{"compound": "second intermediate in the aqueous cleavage of the Si-O bond of Si(NH2)(OH)2-OSiH3 (a cluster model of silicon oxynitride) by two HF", "system": "3 further explicit waters, etchant at 1 mol/L, its parts already together, associative path; at this point: adduct", "method": "ωB97M-V/SMD//B3LYP-D4", "Wiberg bond index of the Si–O bond to the leaving group": 0.56, "IAO-derived charge of the silicon center [e]": 1.90, "IAO-derived partial atomic charge on the O being displaced [e]": -1.02}
{"compound": "aluminum adatom on a single layer of SnO in vacuum, with no substrate", "method": "rev-vdW-DF2", "remark": "the same atoms are lower as another defect; depends on the cell's size; not checked against measurements", "ΔHf(q = 0) vs fcc Al [eV]": 1.04}
{"compound": "monoclinic tungstic oxide (WO3)", "space_group": "P21/c", "system": "Ru_i, each chemical potential set to the energy per atom of the pure element", "method": "DFT-HSE06", "remark": "a lower state may be missing; an unsure finite-size correction; a hybrid suits this metal reservoir poorly; not checked against measurements", "formation energy in the +6 charge state with the Fermi level at the valence band maximum [eV]": -10.31}
{"compound": "Ru(0001) with a quarter monolayer of atomic oxygen adsorbed at hcp hollows in a (2×2) arrangement", "system": "C atom (bonded to 3 H and N; C-N 1.47 Å; one of 3 alike) of intact adsorbed Hf(NEtMe)4, coverage 0.57 × 10¹⁴ cm⁻²", "method": "r2SCAN ΔSCF on r2SCAN+rVV10 geometries", "remark": "its lab check passed, but had no case like this", "C 1s core-level binding energy (CLBE, Fermi-level reference, aligned to one measured peak) [eV]": 285.13}